cubic Ni (space group Fm-3m, cubic), Cd impurity on the (111) surface, unreconstructed (557) slab with close-packed, square-faceted ledges and 12.0 Å terraces, Cd as a ledge adatom, 1 per 7.3 Å of ledge
functional: PBEsol
local magnetic moment on Cd: 0.0 Bohr magnetons